amorphous ternary oxide containing indium and gallium in a mole ratio of 1 to 2, In atom (bonded to 5 O at 2.02 to 2.22 Å), no defects, quench #3 by r²SCAN (remark: such values missed their lab check, which had only other elements; a learned potential made the glass) => ¹¹⁵In quadrupolar coupling constant C_Q 339 MHz, electric field gradient asymmetry parameter 0.77
aqueous [Cr(C4H5O6)(H2O)4]²⁺, octahedral, quartet, ligand bound by 1 alcohol OH and 1 carboxyl O, protonated at alcohol O, carboxyl O and coordinated alcohol O; ligand, in any protonation state: L-tartrate by B3LYP-D4/C-PCM with no outer waters => length of the O–H bond to the most positive H atom 0.974 Å, ZPE 545.1 kJ/mol, number of atoms directly bonded to the chromium atom 6
hydroxylated α-cristobalite SiO2(101) (single silanols, 4.9 OH/nm²), band of the Si-O stretch of OH bonded to Si (mixed with the bend of OH bonded to Si; motion of the slab's own bonds; the lower in wavenumber of 2 such; one mode per cell) at the reacting site after the step Zr-O-H* + HfCl4 → Zr-O-HfCl3* + HCl (earlier: ZrCl4 binds at O-H and loses Cl as HCl, then H2O replaces the grafted group's Cl with OH, releasing HCl (three times)), 1.6 nm² supercell by PBEsol (remark: not checked against measurements; the product may have lower forms; rough, from few k-points) => IR band intensity per simulation cell (sum over both field directions parallel to the surface) 39 km/mol
RuTi in Pm-3m, #221, vacancy-assisted gallium migration, on the Ru sublattice, in a pair with one Ru vacancy by r²SCAN (remark: this method missed its lab check; an upper bound) => diffusion activation energy at constant vacancy concentration 4.19 eV
β-Si3N4 in P63/m, Al on Si's site next to Ti on Si's site, charge 0, spin 1/2, about C1 symmetry, nucleus: N with 2 Si at 1.77 Å and 1 Al at 1.90 Å, with the most spin by r2SCAN on HSE06 geometries (remark: in a test radical the isotropic part was over 25% off the all-electron value) => a_iso(¹⁴N) 38.7 MHz, ¹⁴N anisotropic hyperfine constant b (A∥ = a + 2b) 30.3 MHz
Si vacancy near the interface between SiO2 and relaxed Si0.25Ge0.75(001), at a depth of 2.4 Å in the Si0.25Ge0.75 from interface 1, with 2 Ge + 2 Si as nearest neighbors by HISS (remark: one site in one model; one charge is only metastable; the defect moves or rebonds away from this site; includes a wider rearrangement of the stack; its rebonding leaves an atom further out short of a bond; not converged with the cell's size; the same calculation in HSE06 missed its lab check) => -2/-3 trap level above the Si0.25Ge0.75 valence band edge 1.22 eV
a Ge dangling bond (backed by three Ge) near the interface of HfO2 on Ge(001), 0.7 Å into the Ge from interface 2, the lower (001) face of Ge against HfO2, total charge 0, reaction: Ge-H + H′2 → Ge-H′ + HH′ by r²SCAN (remark: one path at one site in one model; an end point may not be fully relaxed; more than one step, with one saddle converged; not checked against measurements) => energy of the transition state with respect to a lone neutral passivated site and a free H2 molecule 1.23 eV
OH/Si(111) (1 ML, atop), surface O atom (bonded to H and Si, and to Zr of the adsorbate; donating an H bond to Cl; level with the adsorbate-free surface's top heavy atom) beside reacted ZrCl4 (split into Cl3Zr (on O) and Cl (with no bond to the surface)), adsorption density 0.87 nm⁻² by r2SCAN+rVV10 (remark: an idealized termination; other products may be lower) => O–H bond length 1.07 Å, O–Si bond length 1.72 Å, length of the O-Zr bond to the adsorbed species 2.18 Å, d(H···Cl) of the donated H-bond 1.74 Å
clean AlN(10-10), reaction NH2N(CH3)2(g) → NH2* + N(CH3)2* (dissociative adsorption; NH2 goes to the N atom and N(CH3)2 to the Al atom) at two top atoms that face each other across a trough (bare Al and bare N), 1.23 nm² cell by r2SCAN+rVV10 => length of the new N-N bond in the product 1.49 Å, length of the new nitrogen–aluminum bond in the reaction product 1.86 Å
the first transition state in the aqueous cleavage of the Mo-N bond of MoO2(OH)-NHMoO2OH (a cluster model of the oxidised surface of a nitride of Mo) by HF with H3O⁺, 3 further explicit waters, etchant at 1 mol/L, its parts already together, a path on which the metal first binds the new group; at this point: Mo-F forms and H transfer by ωB97M-V/SMD//B3LYP-D4 => Mo-N WBO (bond to leaving group) 0.55, central Mo atomic charge (IAO) 1.89 e, leaving N atom charge (IAO) -0.94 e, Wiberg bond order of the Mo–F bond being formed 0.05
amorphous oxide with a metal composition of In:Ga:Zn = 5:1:6, O atom (bonded to 4 Zn at 1.90 to 2.05 Å), no defects, quench #6 by HSE06 on r2SCAN geometries (remark: such values missed their lab check; a learned potential made the glass; the sign means little, as η is near 1) => ¹⁷O quadrupolar coupling constant C_Q 3.14 MHz
wurtzite GaN, Li_Ga-O_N pair, charge 0, spin 1/2, about Cs symmetry, nucleus: Ga with 4 N at 1.92 to 1.96 Å, 1.94 Å from the atom with the most spin, mean of 2 alike by HSE06 (remark: the isotropic part lacks core polarization) => Fermi contact term for ⁶⁹Ga -93.3 MHz, axial hyperfine coupling constant b of ⁶⁹Ga (with A∥ = a + 2b) 0.47 MHz
HfN in Fm-3m, #225, free-standing [100] nanowire (d = 0.76 nm), 18 atoms per unit cell, composition Hf9N9 by PBEsol on rescaled r2SCAN geometries (remark: not checked against measurements) => formation energy per atom relative to the parent bulk crystal at 0 K 0.821 eV per atom, energy relative to bulk, normalised to the nominal surface area (T = 0 K) 2.21 J/m²
amorphous In-Ga-Zn oxide (In:Ga:Zn = 1:3:6), Zn atom (bonded to 4 O at 1.92 to 2.10 Å), defect-free, quenched sample 8 by HSE06 on r2SCAN geometries (remark: such values missed their lab check; a learned potential made the glass) => electric quadrupole interaction constant C_Q(⁶⁷Zn) 20.8 MHz
Zn4SeS3 in P-43m, As on Zn's site, an ordered alloy by HSE06 (remark: the host's gap may be too narrow) => charge-state transition level (0/+1) referenced to the VBM 1.88 eV, charge-state transition level (0/+1) under the CBM 1.15 eV, charge-state transition level (−1/0) referenced to the VBM 2.46 eV, charge-state transition level (−1/0) under the CBM 0.58 eV
RhAl in Pm-3m, #221, vacancy-assisted gold migration, on the Al sublattice, in a pair with one Al vacancy by optB86b-vdW on r2SCAN geometries (remark: not checked against measurements; activation energies built on it missed their lab check) => Em (3D) 2.48 eV, highest saddle-point energy for solute jumps, relative to the most stable solute–vacancy pair 2.48 eV